{"compound": "LaSc5Al4", "space_group": "P4/mmm", "method": "HSE06", "density of states within about 0.4 eV of the Fermi level [states/eV per atom]": 0.479}
{"compound": "Ba4SrGaAl5", "space_group": "P-6m2", "system": "In substitutional on Ga, substitution level 1/4", "method": "HSE03", "density of states within about 0.4 eV of the Fermi level [states/eV per atom]": 0.578}